First-principles data

crystal, space group, system, theory, resistivity from phonons at 300 K (in the basal plane) [μΩ cm], resistivity from phonons at 300 K (along c) [μΩ cm], electron-phonon coupling constant λ, electrons' mean free path at 300 K [nm]
TaW4Ru, "P-3m1, #164", -, r²SCAN, 46.22, 31.76, 0.993, 4.478
LaPt2Zn3, "P6/mmm, #191", -, r²SCAN, 25.96, 6.356, 0.402, 9.148
Mg5Y3, "I4/mmm, #139", at the lattice parameters of Mg5Sc3, r²SCAN, 46.66, 36.19, 0.313, 5.222
Hf2TaN2, R3m, -, r²SCAN, 60.03, 63.46, 0.480, 4.713